Computed values

According to DFT (r2SCAN), Au2Sc2Ca (P4/mbm) has a states at the Fermi level per eV per atom of its element (Ca 3d) of 0.56, a states at the Fermi level per eV per atom of its element (Sc 3d) of 1.18 and a states at the Fermi level per eV per atom of its element (Au 5d) of 0.055.